{"compound": "Fe₄STe₃", "space_group": "#99", "system": "(001) biaxial strain, ε = +3%", "method": "rev-vdW-DF2", "magnetic moment [Bohr magnetons per atom]": 0.5}
{"compound": "In₄Al₃PAs₆", "space_group": "#160", "method": "r2SCAN-L", "remark": "doubtful: it includes the strain energy of another functional's geometry", "E_f [eV/atom]": -0.4}
{"compound": "Rb₂NaTa₃O₉", "space_group": "#164", "method": "HSE06", "computed smallest valence-to-conduction band gap at the same k-point [eV]": 3.689}
{"compound": "SnGeCSi5", "space_group": "P222", "system": "+3% uniaxial strain along [001], other dimensions held", "method": "SCAN", "near-Fermi-level density of states (DOS, window half-width ≈ 0.2 eV) [states/eV per atom]": 0.123}